First-principles data

| Crystal | Symmetry | Case | Theory | E_f [eV] |
|---|---|---|---|---|
| trigonal CaIr₂O₆ | P3̄1m, #162 | neutral O-site vacancy, under oxygen-rich conditions | r2SCAN | 3.00 |
| LuIn(BO3)2 | R-3 | neutral O vacancy, O-rich | r2SCAN | 6.08 |
| cubic Ag₂O₇Ru₂ | Fd3̄m, #227 | neutral O-site vacancy, under oxygen-rich conditions | r²SCAN+U | 1.19 |
| triclinic Mn₂Ni₁₁O₁₃ | P1̄, #2 | neutral Ni-site vacancy, under nickel-rich conditions | r²SCAN+U | 1.67 |
| tetragonal Al₁₇As₄Li₁₇S₂₀Se₈ | P4̄2m, #111 | neutral Al-site vacancy, under aluminum-rich conditions | r2SCAN | 4.78 |
| rhombohedral Hf₄Mg₃N₈ | R3̄m, #166 | neutral N-site vacancy, under nitrogen-rich conditions | r2SCAN | -1.20 |
| MgCd2ZnTe4 | I-42m | neutral Te vacancy, Te-rich | r²SCAN+rVV10 | 2.91 |
| monoclinic N₄NaSi₆ | Cc, #9 | neutral N-site vacancy, under nitrogen-rich conditions | r2SCAN | 4.62 |
| Sr4As2S | I-42d | neutral S vacancy, S-rich | r²SCAN+rVV10 | 5.14 |
| triclinic InSe₃ | P1, #1 | neutral Se-site vacancy, under selenium-rich conditions | r²SCAN+rVV10 | 0.14 |
| hexagonal Mn₂MoN₃ | P6₃/mmc, #194 | neutral N-site vacancy, under nitrogen-rich conditions | r2SCAN | 0.89 |
| tetragonal Ba₃Ge₄Te | I4/mcm, #140 | neutral Te-site vacancy, under tellurium-rich conditions | r²SCAN+rVV10 | 3.76 |
| B2 FeRh | - | neutral Rh-site vacancy, under rhodium-rich conditions | r2SCAN | 1.73 |
| AgIn3As2Se2 | P-4m2 | neutral Se vacancy, Se-rich | r²SCAN+rVV10 | 2.21 |
| monoclinic B₂HfNiO₆ | P2/c, #13 | neutral O-site vacancy, under oxygen-rich conditions | r²SCAN+U | 6.53 |
| rhombohedral BiSn₂Sr | R3̄m, #166 | neutral Bi-site vacancy, under bismuth-rich conditions | r²SCAN+rVV10 | 0.42 |
| rhombohedral CaGdO₂ | R3̄m, #166 | neutral O-site vacancy, under oxygen-rich conditions | r2SCAN | 6.71 |
| cubic Ga₃Ir₂O₁₂Y₃ | Ia3̄d, #230 | neutral Ga-site vacancy, under gallium-rich conditions | r2SCAN | 4.37 |
| trigonal Be₃Te₄Zn | P3m1, #156 | neutral Zn-site vacancy, under zinc-rich conditions | r²SCAN+rVV10 | 1.72 |
| tetragonal AuLa₂Sb₄ | P4̄m2, #115 | neutral Sb-site vacancy, under antimony-rich conditions | r2SCAN | 1.07 |
| Mg3ScN3 | P63/mmc | neutral N vacancy, N-rich | r2SCAN | 3.49 |
| rhombohedral Al₇Fe₃₅Ga₂Si₂₆ | R3̄, #148 | neutral Fe-site vacancy, under iron-rich conditions | r2SCAN | 0.93 |
| cubic OTi | Pm3̄m, #221 | neutral Ti-site vacancy, under titanium-rich conditions | r2SCAN | 2.84 |
| trigonal AlSe₂Zn | P3̄m1, #164 | neutral Zn-site vacancy, under zinc-rich conditions | r²SCAN+rVV10 | 0.81 |
| triclinic Al₂Li₂O₅V | P1̄, #2 | neutral vanadium-site vacancy, under vanadium-rich conditions | r²SCAN+U | 0.14 |
| monoclinic Bi₂S₁₀Sr₇ | C2, #5 | neutral S-site vacancy, under sulfur-rich conditions | r²SCAN+rVV10 | 2.61 |
| monoclinic Ac₂AuRb₃S₄ | P2₁/c, #14 | neutral S-site vacancy, under sulfur-rich conditions | r2SCAN | 5.15 |
| monoclinic FeGe₄In₂Ir₃Sr | Cm, #8 | neutral Sr-site vacancy, under strontium-rich conditions | r2SCAN | 3.27 |
| WGaB | Cmcm | neutral Ga vacancy, Ga-rich | r2SCAN | 0.07 |
| Ba2Cd2As2S | R-3m | neutral S vacancy, S-rich | r²SCAN+rVV10 | 4.93 |
| monoclinic RhSm₄Sn₄ | C2/m, #12 | neutral Sn-site vacancy, under tin-rich conditions | r2SCAN | 2.44 |
| triclinic Al₂₂GdO₃₄ | P1̄, #2 | neutral O-site vacancy, under oxygen-rich conditions | r2SCAN | 5.93 |